Simulation summary

Within r²SCAN+DMFT at 600 K with a fixed double counting, paramagnetic, from the conductivity under 0.5 eV, B33 HfNi [Cmcm] (double counting: fixed, kelvin: 600, wavelength: 633) is found to have a plasma energy of the conductivity under 0.5 eV by DMFT of 4.37 eV. Within r²SCAN+rVV10, Cd3I5 [#164] is found to have a volume of 36 Å³ per atom. Within hybrid DFT (HSE06), Ca2Ga3HfLaO14Si2 [#5] is found to have a net magnetic moment of 0.0 μB per atom. Within DFT (r2SCAN), the (11-20) In20N24Sn3 surface [#157] is found to have a surface energy of 1.4 J/m². Within DFT (r2SCAN), the (101) tetragonal MgO6Sr2Te surface is found to have an ionization potential of 4.5 eV. Within DFT (r2SCAN), the (112) Si6W5 surface [#139] is found to have a surface energy of 2.6 J/m². HMg3Ti2 [#194] (no spin) was studied in DFT (r2SCAN), where its density equals 2.78 g/cm³, its cohesive energy equals 2.84 eV/atom and its states at Fermi level equals 0.766 per eV per atom. AgCdBeAlS4 [Pc] was studied in r²SCAN+rVV10, where its density equals 4.00 g/cm³, its energy above competing phases equals 17 meV/atom and its cohesive energy equals 3.99 eV/atom. Br18Hg8Mg9 [#164] was studied in DFT (r2SCAN), where its net magnetic moment equals 0.0 μB per atom. Within r²SCAN+rVV10, Na2PtSi [#139] is found to have a volume of 33 Å³ per atom. SrGe3 [R-3m] was studied in r²SCAN+rVV10, where its bulk modulus equals 57 GPa. HfIn2SiTe [#129] was studied in r²SCAN+rVV10, where its shear modulus equals 35 GPa and its Young's modulus equals 87 GPa.